First-principles data

Formula; Case; Method; d_Cu–O of the adsorbed species [Å]
Cu(CH3N(CH3)CH2C(CH3)O)(dmap) adsorbed on Cu(111); dmap: 1-dimethylamino-2-propoxide; rev-vdW-DF2; 2.09